When H_i in the interfacial region of Al2O3 on Ge(001) (6.8 Å into the Ge from interface 2, lower (001) face of Ge against Al2O3, bonded to 2 Ge at charge +1 and to 1 Ge at charge -1) is calculated with r2SCAN (remark: one site in one model; shallow levels aren't counted), the equilibrium charge state at E_F = E_VBM of Ge is 1 e and the stable charge state at the Ge CBM is -1 e.